AuRb<sub>2</sub>CsC<sub>4</sub>N<sub>4</sub> (space group Cc) | vdW-DF-C09 (remark: doubtful: the cell isn't fully relaxed) | heat of formation -0.25 eV/atom
Ni<sub>2</sub>SrP<sub>2</sub> (space group I4/mmm) | LAK (remark: doubtful: it includes the strain energy of another functional's geometry) | heat of formation -0.75 eV/atom
GaAl<sub>2</sub>MoSc<sub>2</sub> (space group C2/m) | DFT-LDA | heat of formation -0.49 eV/atom
Ga<sub>3</sub>Sc<sub>6</sub>CdMg<sub>2</sub> (space group Cmmm) | r2SCAN+SOC (remark: doubtful: it includes the strain energy of another functional's geometry) | heat of formation -0.43 eV/atom
LiKO (space group Cmce) | MACE-MPA-0 (machine-learned potential) | heat of formation -1.50 eV/atom
MoNbTaP<sub>3</sub> (space group R3) | HSE (remark: doubtful: it includes the strain energy of another functional's geometry) | heat of formation -0.99 eV/atom
Pd<sub>3</sub>Si (space group C2/m) | r²SCAN | heat of formation -0.54 eV/atom; vs experiment: Pd3Si (Pnma): formation enthalpy = -0.65373 eV/atom
Hf2Ru6B (space group Fm-3m) | r2SCAN+SOC | heat of formation -0.42 eV/atom
RuTi<sub>2</sub>NbN<sub>4</sub> (space group P3m1) | GGA-PBEsol | heat of formation -1.03 eV/atom
SrB<sub>2</sub>SiS<sub>6</sub> (space group P1) | vdW-DF3-opt1 | heat of formation -1.02 eV/atom
Nb<sub>6</sub>CN<sub>5</sub> (space group R32) | PET-OMat-S (machine-learned potential) | heat of formation -1.03 eV/atom
RbAgZnS2 (space group C2/c) | BEEF-vdW | heat of formation -0.76 eV/atom